| Crystal | System | Theory | Remark | Intrinsic activation barrier (referenced to the adsorbed reactants) [eV] | Saddle-point energy relative to the separated-reactant asymptote [eV] | Reverse barrier from the adsorbed products [eV] |
|---|---|---|---|---|---|---|
| β-Si3N4(0001) with a mixed termination of 6.0 NH and 6.0 F per nm² | etch step (*N)SiF3 + HF(g) + HF(g) → *NH + HF(g) + SiF4(g) (HF breaking the last Si-N back bond, with a second HF as the proton's relay; once the site has reacted with 2 HF), cell area 1.50 nm² | RPBE//r²SCAN+rVV10 | r2SCAN+rVV10 missed its lab check on barriers | 1.39 | 1.08 | 2.36 |